Crystal & System & Functional & Remark & Quadrupole coupling C_Q of ¹⁷O [MHz] \\
\hline
a-InGaZnO4 (cooling rate 3 K/ps) & O atom (bonded to 1 In, 1 Ga and 2 Zn at 1.87 to 2.32 Å), quenched, defect-free, sample ID 1 & HSE06 on r²SCAN geometries & such values missed their lab check; a learned potential made the glass & -2.38 \\